Simulation summary

- arsenopyrite-type RhP2 [P21/c]: evGW0@r2SCAN median optical excitation energy 4.175 eV
- ordered CdS0.75Te0.25 [Cm]: TM median optical excitation energy 4.774 eV
- Cs2MgZnAg2S4 [C222]: DFT-PBEsol median optical excitation energy 5.588 eV, ΔH_mix relative to CsMgAgS2 (Cmme) and CsZnAgS2 (Cmme) -2.202 meV atom⁻¹
- Sc2TaNbO8 [P2]: DFT-PBEsol median optical excitation energy 6.803 eV, ΔH_mix relative to ScTaO4 (Pnc2) and ScNbO4 (Pnc2) 0.883 meV atom⁻¹
- CsNaGeF6 [C2]: DFT-r2SCAN median optical excitation energy 15.00 eV
- Ba2BiSbO6 [C2/m]: DFT-PBEsol median optical excitation energy 6.662 eV, ΔH_mix relative to BaBiO3 (P-1) and BaSbO3 (P-1) -117.5 meV atom⁻¹
- LuNbO4 [I41/amd]: DFT-PBEsol median optical excitation energy 8.033 eV, hole effective mass (harmonic mean over directions) 1.452 m_0
- ordered SnSe0.75S0.25 [Cm]: mBEEF median optical excitation energy 2.392 eV
- In5Sb3S3 [Pmm2]: sX-LDA median optical excitation energy 3.671 eV
- SnSeO5 [C2/c]: DFT-PBEsol median optical excitation energy 7.944 eV
- RhAsS [P213]: HSE06+BSE median optical excitation energy 3.688 eV
- GaAl2N3 [Cc]: HLE16 median optical excitation energy 9.053 eV
- Sr2SnS3 [C2/c]: DFT-r2SCAN median optical excitation energy 4.705 eV
- Li4CdN2 [C2/m]: DD-r2SCANH median optical excitation energy 5.081 eV
- Cu4Ge2Te3Se3 [P1]: DFT-r2SCAN median optical excitation energy 2.231 eV, ΔH_mix relative to Cu2GeSe3 (Cmc21) and Cu2GeTe3 (Cmc21) 5.826 meV atom⁻¹
- tetragonal SiS2 [I-42d], Ru_Si defect, 1 in 8: DFT-r2SCAN median optical excitation energy 5.931 eV
- Pb8Se3TeS4 [Pm]: DFT-r2SCAN median optical excitation energy 2.963 eV, ΔH_mix relative to Pb8Se3Te5 (P2/m) and Pb8Se3S5 (P2/m) 14.99 meV atom⁻¹
- MgAs3P [Pc]: r2SCANh median optical excitation energy 4.635 eV
- BaCu2O2 [I41/amd]: DFT-PBEsol median optical excitation energy 4.478 eV
- Sr2SnPbH12 [R-3]: DFT-r2SCAN median optical excitation energy 5.497 eV, ΔH_mix relative to SrPbH6 (R-3) and SrSnH6 (R-3) 1.084 meV atom⁻¹
- Sn4SO7 [R3]: DFT-HSE06 median optical excitation energy 8.211 eV
- SrCa3Zr4O12 [Pm]: DFT-PBEsol median optical excitation energy 7.931 eV, ΔH_mix relative to SrZrO3 (Pnma) and CaZrO3 (Pnma) 6.409 meV atom⁻¹
- NaLi2BiO4 [Fmmm]: DFT-HSE06 median optical excitation energy 7.348 eV
- ordered CdS0.75Se0.25 [Cm]: DFT-HSE06 median optical excitation energy 6.788 eV
- ZrNH [P4/nmm]: MS0 median optical excitation energy 5.747 eV
- Sn2O3 [R-3]: r2SCAN+rVV10 median optical excitation energy 6.355 eV
- SrYCuSTe2 [Cmcm]: B3LYP median optical excitation energy 5.762 eV
- K3AgH4 [Imm2]: HSE06+BSE median optical excitation energy 3.939 eV
- GaN: DFT-r2SCAN median optical excitation energy 8.267 eV
- Cu2Ga2TeS3 [C2]: DFT-HSE06 median optical excitation energy 5.943 eV
- Lu2InF7 [Cmmm]: B3LYP median optical excitation energy 11.97 eV
- Ca2Ag3AuSi2S8 [P2]: DFT-HSE06 median optical excitation energy 6.542 eV